BiSbTe₂ in P3m1, trigonal, Pb_Sb center (site 3 of 3), site fraction 1/9
functional: PBE+D3(BJ)
remark: doubtful: the moment doesn't fit the electron count, so bands are partly filled on this k-mesh
total magnetization of the cell: 0.506 μ_B
maximum local spin moment: 0.028 μ_B

WMoSSe3 in P3m1, neutral S-on-W antisite, 24-atom cell, from the pure elements
functional: vdW-DF-C09
remark: doubtful: it includes the strain energy of another functional's geometry
ΔE_f: 5.20 eV

WTiO4 in Cmmm, (010) surface, 13.7 Å film
functional: DFT-PBEsol
density of electronic states g(E) within roughly 0.2 eV on either side of the Fermi level: 0.628 states/eV per atom

GaIn₂Te₂Se in P3m1, trigonal
functional: DFT-PBEsol
density of electronic states g(E) within roughly 0.2 eV on either side of the Fermi level: 0.372 states/eV per atom

chalcopyrite AGSe, (110) slab, 4.2 Å thick film
functional: PET-MAD-S 1.6 (machine-learned potential)
surface formation energy: 0.31 J m⁻²

GaInSeTe, ultrathin sheet
functional: PBE0@PBE
remark: doubtful
ionisation energy: 5.58 eV

HfZrO4 in C2/m, neutral Hf vacancy, 36-atom cell, from the pure elements
functional: LAK
remark: doubtful: it includes the strain energy of another functional's geometry
ΔE_f: 19.39 eV

Na2Bi2Se3S in Imm2
functional: DFT (LDA)
E_f: -0.72 eV/atom

PtBi₂ (platinum dibismuthide) in I4/mmm, tetragonal, (100) slab, 8.5 Å thick film
functional: DFT-PBE
remark: doubtful: it includes the strain energy of another functional's geometry
surface formation energy: 0.53 J m⁻²

NiCoSi₂As₂ in R3m, rhombohedral
functional: r2SCAN+rVV10
density of electronic states g(E) within roughly 0.4 eV on either side of the Fermi level: 0.427 states/eV per atom

GaS (gallium(II) sulfide), As_S center in a sheet, site fraction 1/18
functional: DFT-PBE
maximum local spin moment: 0.421 μ_B

Ni₂IrZrSi₄ in Pm, monoclinic
functional: PET-OMat-S (machine-learned potential)
volume: 14.3 Å3/atom

AlIn₃N₄ in Pm, monoclinic
functional: DFT-PBE
mean bond length at the In site for 4-fold coordination: 2.175 Å

Nb₅Hf₃N₈ in Pmm2, orthorhombic, V_N⁰ center (site 1 of 4), supercell size: 32 atoms
functional: DFT-PBEsol
density of electronic states g(E) within roughly 0.4 eV on either side of the Fermi level: 0.336 states/eV per atom

Hf2CrN3 in Fmmm
functional: rSCAN
magnetic moment per atom: 0.50 μB/atom

α-GeTe in R3m, Br substituting for Te, 1 in 16
functional: DFT-PBEsol
lattice parameter a: 4.140 Å
lattice parameter c: 10.45 Å
average nearest-neighbor distance at the 6-coordinate dopant site: 3.028 Å
per-atom volume change ΔV/V_0: -0.582 %

Au₃Ag₂Pt in P4mm, tetragonal
functional: DFT (LDA)
volume: 16.1 Å3/atom

Ga₃InTe₄ in P3m1, trigonal
functional: r2SCAN+D3(BJ)
lattice parameter a: 4.128 Å
lattice parameter c: 34.36 Å

Ga₂NAs in P3m1, trigonal, Ge_As center (site 1 of 4), 25% Ge-doped
functional: PBEsol+D3(BJ)
density of electronic states g(E) within roughly 0.4 eV on either side of the Fermi level: 0.147 states/eV per atom

LiZnSb (lithium zinc antimonide) in F4̄3m, cubic, Sn_Sb center, site fraction 1/8
functional: WC
remark: doubtful
total magnetization of the cell: 0.008 μ_B
maximum local spin moment: 0.001 μ_B

IrAsI in P3m1, trigonal, ultrathin sheet, 3-layer-thick film
functional: optB88-vdW
cleavage energy E_cl: 0.59 J m⁻²

guanajuatite (bismuth(III) selenide), (001) slab, 5.7 Å thick film
functional: DFT-PBE
CBM depth below vacuum: 4.44 eV

anti-CdI2-type dititanium oxide, (101̄1) slab, 11.4 Å thick film
functional: AM05+U
density of electronic states g(E) within roughly 0.2 eV on either side of the Fermi level: 0.530 states/eV per atom

InI (indium(I) iodide) in Cmcm, orthorhombic, (001) slab, 9.3 Å thick film
functional: DFT (LDA)
ionisation energy: 5.54 eV

Nb3S4 in P63/m, Se substituting for S (6-fold site), 1 in 16
functional: revPBE
remark: doubtful
density of electronic states g(E) within roughly 0.4 eV on either side of the Fermi level: 0.382 states/eV per atom

SnSiGe₂ in Fmm2, orthorhombic, (010) slab, 4.9 Å thick hydrogen-passivated film
functional: PET-MAD-S 1.6 (machine-learned potential)
γ (relative to bulk and molecular H₂): 0.523 J m⁻²

HfZrSe2Te2 in P3m1, I substituting for Se (next to 3 Hf), 1 in 8
functional: DFT (LDA)
remark: doubtful: it includes the strain energy of another functional's geometry
ΔE_sub: 0.13 eV

CuCoAl₂ in P4/mmm, tetragonal, (110) slab, 8.0 Å thick film
functional: DFT-PBEsol
density of electronic states g(E) within roughly 0.2 eV on either side of the Fermi level: 0.554 states/eV per atom

cubic lanthanum trihydride
functional: PBE+D3(BJ)
calculated E_gap: 0.00 eV
experimental value: optical gap = 1.87 eV

TiSi (titanium monosilicide) in Cmmm, orthorhombic
functional: DFT-r2SCAN
volume: 14.4 Å3/atom

NiSi (nickel monosilicide), slab cut parallel to the (001) plane, ca. 11 Å thick
functional: DFT (LDA)
work function φ: 4.65 eV

ZnCdSiO₄ in Imma, orthorhombic
functional: DFT-r2SCAN
directional harmonic mean hole mass ⟨1/m_h*⟩⁻¹: 1.062 mₑ